DFT results

[PET-OMat-S (machine-learned potential)] CoAu5In4 (space group Cm), (010) surface, t_film = 8.8 Å: surface energy = 0.69 J/m²
[PET-OMAD-S (machine-learned potential)] Y4SeS2 (space group R-3m), (11-20) surface, t_film = 5.8 Å: surface energy = 1.06 J/m²
[r2SCAN+SOC] Sc4SbTe3 (space group I4/mmm), (100) surface, t_film = 11.6 Å (remark: doubtful: it includes the strain energy of another functional's geometry): surface energy = 0.36 J/m²
[optB88-vdW] HfTaGe (space group P4/nmm), (001) surface, t_film = 14.8 Å (remark: doubtful: it includes the strain energy of another functional's geometry): surface energy = 2.32 J/m²
[optB88-vdW] Ca2Pd6Sb3 (space group P-62m), (10-10) surface, t_film = 19.7 Å (remark: doubtful: it includes the strain energy of another functional's geometry): surface energy = 0.80 J/m²
[DFT-HSE06] SrMgAl4 (space group P6/mmm), (10-10) surface, t_film = 8.0 Å (remark: doubtful: it includes the strain energy of another functional's geometry): surface energy = 1.00 J/m²
[DFT-PBEsol] Zr3RuRh2 (space group P-3m1), (10-10) surface, 15.9 Å film: surface energy = 1.93 J/m²
[DFT-HSE06] Fr2SnI4 (space group I4/mmm), (100) surface, t_film = 6.1 Å: surface energy = 0.05 J/m²
[PET-MAD-S 1.6 (machine-learned potential)] FrAuI2Cl (space group I4/mmm), (100) surface, t_film = 4.1 Å: surface energy = 0.19 J/m²
[DFT-HSE06] NbVMo2 (space group Fm-3m), (110) surface, t_film = 6.6 Å (remark: doubtful: it includes the strain energy of another functional's geometry): surface energy = 3.06 J/m²
[PET-OMAD-S (machine-learned potential)] InSnBr3 (space group R3c), (11-20) surface, t_film = 8.0 Å: surface energy = 0.10 J/m²
[DFT (LDA)] Al2BAs3 (space group Imm2), (010) surface, t_film = 5.7 Å (remark: doubtful: it includes the strain energy of another functional's geometry): surface energy = 1.23 J/m²
[PET-MAD-S 1.6 (machine-learned potential)] YPdBC (space group P4/nmm), (100) surface, 9.3 Å film: surface energy = 1.85 J/m²
[DFT-HSE06] In2Ga2S3Se3 (space group C2), (100) surface, t_film = 9.5 Å (remark: doubtful: it includes the strain energy of another functional's geometry): surface energy = 0.24 J/m²
[sX-LDA] KTaN2 (space group I-42d), (110) surface, t_film = 8.2 Å (remark: doubtful: it includes the strain energy of another functional's geometry): surface energy = 1.90 J/m²
[PET-MAD-S 1.6 (machine-learned potential)] LaRh2Si2 (space group I4/mmm), (100) surface, t_film = 8.2 Å: surface energy = 1.66 J/m²